Q: What does r2SCAN+rVV10 give for BeCdSe2 [Pna2_1, #33]?
A: The energy of the cheapest swap of two unlike atoms is 0.67 eV.

Q: What does r²SCAN give for Al2Ga4O9 [C2/m, #12]?
A: The volume is 10 Å³ per atom.

Task: estimate the r²SCAN result for BiO22RuSr4V6 [P1, #1].
Answer: volume 14 Å³ per atom

Task: estimate the r²SCAN result for the SiTc2W(221) surface [Fm-3m, #225].
Answer: surface energy 3.0 J/m²